Calculated properties

TiBiSe₂ in P6̄m2, (112̄0) facet, film thickness 5.2 Å; r2SCAN meta-GGA; N(E) within ~0.2 eV of EF: 0.201 states/eV per atom; maximum site-projected spin moment: 0.263 μ_B
TaWNb₂Co₆Al₆ in I4mm; MS1 (remark: doubtful: it includes the strain energy of another functional's geometry); heat of formation: -0.19 eV/atom
Ba₄AgIn in P4/mmm; r²SCAN+SOC; theoretical band gap Eg: 0.00 eV
Hf₃Ge₂ in P4/mbm, In(Hf) (4-fold site), substituted fraction x = 1/18; HSE06 hybrid DFT; substitution energy E_sub: 1.54 eV